Within PBEsol, Sc4HfCu [P4/mmm] is found to have a basal-plane ρλ of 12.35 10⁻¹⁶ Ω m², a ρλ product along [001] of 18.43 10⁻¹⁶ Ω m², a Poisson's ratio ν_H in the Hill approximation of 0.272, an aggregate compressional wave velocity V_P of 4.646 km/s, a shear sound speed (polycrystalline) of 2.600 km/s and a Debye temperature from elastic constants of 312.4 K.
Ag₂SbTe [P6̄m2, No. 187] was studied in PBEsol, where its basal-plane ρλ equals 11.64 10⁻¹⁶ Ω m², its ρλ product along [001] equals 9.329 10⁻¹⁶ Ω m², its Poisson's ratio ν_H in the Hill approximation equals 0.395, its aggregate compressional wave velocity V_P equals 3.550 km/s, its shear sound speed (polycrystalline) equals 1.479 km/s and its Debye temperature from elastic constants equals 173.9 K.
tantalum gallium carbide (Ta₂GaC) [R3̄m, No. 166] was studied in r2SCAN, where its basal-plane ρλ equals 10.44 10⁻¹⁶ Ω m², its ρλ product along [001] equals 12.37 10⁻¹⁶ Ω m² and its structural energy difference relative to the R3m form equals 110.8 meV/atom.
Within PBEsol, scandium hafnium nitride (Sc₂HfN₃) [P3̄m1, No. 164] is found to have a basal-plane ρλ of 12.93 10⁻¹⁶ Ω m², a Poisson's ratio ν_H in the Hill approximation of 0.193, an aggregate compressional wave velocity V_P of 7.862 km/s, a shear sound speed (polycrystalline) of 4.849 km/s and a Debye temperature from elastic constants of 711.7 K.
Within PBEsol, Ti2NbZn3 [P4/mmm] is found to have a basal-plane ρλ of 6.972 10⁻¹⁶ Ω m², a ρλ product along [001] of 22.01 10⁻¹⁶ Ω m² and a Poisson's ratio ν_H in the Hill approximation of 0.321.
Within r2SCAN, HfZr2 [I4/mmm] is found to have a basal-plane ρλ of 6.595 10⁻¹⁶ Ω m² and a ρλ product along [001] of 9.253 10⁻¹⁶ Ω m².
Within PBEsol, strontium ruthenium iridium arsenide (SrRuIrAs₂) [I4̄m2, No. 119] is found to have a basal-plane ρλ of 20.15 10⁻¹⁶ Ω m², a ρλ product along [001] of 21.94 10⁻¹⁶ Ω m², a Poisson's ratio ν_H in the Hill approximation of 0.316, an aggregate compressional wave velocity V_P of 4.000 km/s, a shear sound speed (polycrystalline) of 2.075 km/s and a Debye temperature from elastic constants of 256.9 K.
Within PBEsol, the Ta-Ag compound Ta₂Ag [I4/mmm, No. 139] is found to have a basal-plane ρλ of 7.866 10⁻¹⁶ Ω m² and a ρλ product along [001] of 14.78 10⁻¹⁶ Ω m².